Calculations on Ni SIA migration along the Σ5(310)[001] STGB in NiAl (CsCl prototype) with r²SCAN (remark: not checked against measurements) yield a defect formation energy at the boundary minus that of the same defect in bulk NiAl of -3.70 eV.